r2SCAN-D4//ωB97X-D3(BJ) predicts that gaseous CuI (name: copper monoiodide) (remark: not checked against measurements; probably a little low, as the bonds to iodine come out too short) has an EA_v of 1.54 eV and a negative-ion vertical detachment energy of 1.72 eV.
CCSD(T)//ωB97X-D3(BJ) predicts that gaseous TiClI (name: chloroiodotitanium) (remark: not checked against measurements; probably a little low, as the bonds to iodine come out too short) has an EA_v of 1.18 eV.
CCSD(T)//ωB97X-D3(BJ) predicts that gaseous VF3 (name: vanadium trifluoride) (remark: not checked against measurements) has an EA_v of 1.31 eV, an adiabatic electron affinity EA_ad of 1.73 eV and a negative-ion vertical detachment energy of 2.37 eV.
PBE0-D3(BJ)//ωB97X-D3(BJ) gives gaseous CFBr (name: bromofluoromethylene) (remark: not checked against measurements) an EA_v of 0.96 eV, an adiabatic electron affinity EA_ad of 1.41 eV and a negative-ion vertical detachment energy of 2.01 eV.
PBE0-D3(BJ)//ωB97X-D3(BJ) gives gaseous HfOI (name: iodooxohafnium) (remark: not checked against measurements; probably a little low, as the bonds to iodine come out too short) an EA_v of 1.75 eV and a negative-ion vertical detachment energy of 1.93 eV.
ωB97M-V//ωB97X-D3(BJ) predicts that gaseous FeI2 (name: iron diiodide) (remark: not checked against measurements; probably a little low, as the bonds to iodine come out too short) has an EA_v of 2.48 eV and a negative-ion vertical detachment energy of 2.52 eV.
ωB97M-V//ωB97X-D3(BJ) gives gaseous RuH(CO)3 (name: tricarbonylhydridoruthenium) (remark: not checked against measurements; unsure, as CCSD(T) disagrees) an EA_v of 1.63 eV and an adiabatic electron affinity EA_ad of 1.95 eV.
CCSD(T)//ωB97X-D3(BJ) gives gaseous InBr2I (name: dibromoiodoindium) (remark: not checked against measurements; probably a little low, as the bonds to iodine come out too short) an EA_v of 1.20 eV and a negative-ion vertical detachment energy of 3.23 eV.
PBE0-D3(BJ)//ωB97X-D3(BJ) gives gaseous ReI5 (name: rhenium pentaiodide) (remark: not checked against measurements; probably a little low, as the bonds to iodine come out too short) an EA_v of 3.14 eV.
ωB97M-V//ωB97X-D3(BJ) predicts that gaseous Ir(N2) (name: (dinitrogen)iridium) (remark: not checked against measurements; unsure, as CCSD(T) disagrees; spin-contaminated) has an EA_v of 0.72 eV.
CCSD(T)//ωB97X-D3(BJ) gives gaseous SnBr2I (name: dibromoiodotin) (remark: not checked against measurements; probably a little low, as the bonds to iodine come out too short) an EA_v of 3.28 eV and a negative-ion vertical detachment energy of 4.29 eV.
B2GP-PLYP-D3(BJ)//ωB97X-D3(BJ) gives gaseous CrOCl4 (name: tetrachlorooxochromium) (remark: not checked against measurements; the double hybrid and the other functionals disagree; spin-contaminated; an electronic state is unsure; not a one-electron transition, so may not be a spectrum's first strong band) an EA_v of 3.18 eV.
ωB97M-V//ωB97X-D3(BJ) predicts that gaseous PhCHO (name: benzaldehyde) (remark: not checked against measurements) has an EA_v of 0.06 eV and a negative-ion vertical detachment energy of 0.57 eV.
B2GP-PLYP-D3(BJ)//ωB97X-D3(BJ) predicts that gaseous RhHCl (name: chlorohydridorhodium) (remark: not checked against measurements; spin-contaminated) has an EA_v of 1.44 eV.
ωB97M-V//ωB97X-D3(BJ) gives gaseous Ni(NMe2) (name: (dimethylamido)nickel) (remark: not checked against measurements) an EA_v of 0.65 eV.
B2GP-PLYP-D3(BJ)//ωB97X-D3(BJ) gives gaseous WF2Cl2 (name: dichlorodifluorotungsten) (remark: not checked against measurements; spin-contaminated) an EA_v of 1.07 eV.
PBE0-D3(BJ)//ωB97X-D3(BJ) predicts that gaseous Co(NH2)2 (name: diamidocobalt) (remark: not checked against measurements; not a one-electron transition, so may not be a spectrum's first strong band) has an EA_v of 0.72 eV.
ωB97M-V//ωB97X-D3(BJ) gives gaseous Ir(C2H4)2 (name: bis(ethylene)iridium) (remark: not checked against measurements; unsure, as CCSD(T) disagrees; includes a large, rough spin-orbit shift) an EA_v of 0.57 eV.
ωB97M-V//ωB97X-D3(BJ) gives gaseous InO (name: indium monoxide) (remark: not checked against measurements; unsure, as CCSD(T) disagrees) an EA_v of 1.82 eV.
B2GP-PLYP-D3(BJ)//ωB97X-D3(BJ) predicts that gaseous As2 (name: diarsenic) (remark: not checked against measurements) has an EA_v of 0.59 eV, an adiabatic electron affinity EA_ad of 0.80 eV and a negative-ion vertical detachment energy of 0.78 eV.
CCSD(T)//ωB97X-D3(BJ) gives gaseous CrO2F (name: fluorodioxochromium) (remark: not checked against measurements; spin-contaminated) an EA_v of 2.59 eV and an adiabatic electron affinity EA_ad of 3.13 eV.
ωB97M-V//ωB97X-D3(BJ) predicts that gaseous Co(O)H2 (name: dihydridooxocobalt) (remark: not checked against measurements; the double hybrid and the other functionals disagree; a species has a lower, rearranged form; the neutral has a lower form) has an EA_v of 1.90 eV.
B2GP-PLYP-D3(BJ)//ωB97X-D3(BJ) predicts that gaseous SeI4 (name: selenium tetraiodide) (remark: not checked against measurements; probably a little low, as the bonds to iodine come out too short) has an EA_v of 2.74 eV and a vertical photodetachment energy of the anion in its rearranged form of 3.83 eV.
B2GP-PLYP-D3(BJ)//ωB97X-D3(BJ) gives gaseous SbI2 (name: antimony diiodide) (remark: not checked against measurements; probably a little low, as the bonds to iodine come out too short) an EA_v of 1.82 eV.